Computed values

r2SCAN+rVV10 gives the orthorhombic Zr$_3$AlN(010)/cubic Ni(100) interface an ideal work of separation (W$_{sep}$) of 4.61 J/m2, a shortest nearest-neighbour distance across the interface of 2.24 Å and a contact potential difference of -1.05 eV. r2SCAN+rVV10 gives the cubic HfRu(110)/cubic NbN(100) interface an ideal work of separation (W$_{sep}$) of 3.28 J/m2, a shortest nearest-neighbour distance across the interface of 2.39 Å and a contact potential difference of 1.20 eV. r2SCAN+rVV10 gives the cubic ScSb(100)/hexagonal InGaO$_3$(11$\bar{2}$0) interface (remark: this method failed a lab check: work of separation) an ideal work of separation (W$_{sep}$) of 2.05 J/m2. r2SCAN+rVV10 gives NiAl(110) on NbSi2(11−21) (C40 structure) a separation work of 3.06 J/m2, a work of adhesion W$_{ad}$ (at most 2γ_metal) of 3.06 J/m2, a contact angle (CA) of 58 deg and an interface distance d$_{int}$ of 1.81 Å.